Calculated properties

Crystal; Case; Theory; Remark; out-of-plane polar offset Δz(cation–anion) at cation plane 25 [Å]
P4mm BaTiO₃(001) slab between two SrO-terminated SrRuO₃(001) electrodes held at the same potential; 25 cation planes thick, ending in TiO2, cubic perovskite SrRuO3 strained to fit the film, abrupt single-domain model, planes counted from the interface that the polarization points away from; r2SCAN+rVV10; not checked against measurements; 0.07